Calculated properties

Compound	Space group	System	Theory	Thermoelectric power at 300 K and a carrier density of 1e+18 cm⁻³ [uV/K]	Thermoelectric power at 300 K and a carrier density of 1e+19 cm⁻³ [uV/K]	Thermoelectric power at 300 K and a carrier density of 1e+20 cm⁻³ [uV/K]	Thermoelectric power at 300 K and a carrier density of 1e+21 cm⁻³ [uV/K]
Zn2SiS4	I-42m	n-type conduction	r2SCAN+SOC	-370	-182	-53	-49